- O vacancy with added H near the interface of SiO2 on 4H-SiC(11-20), 0.6 Å into the amorphous SiO2 from interface 1: DFT (r2SCAN) (remark: one site in one model; one charge is only metastable; the passivant doesn't stay bonded at the defect; the same calculation in HSE06 missed its lab check) transition level above valence band of 4H-SiC (+3/+1) -1.07 eV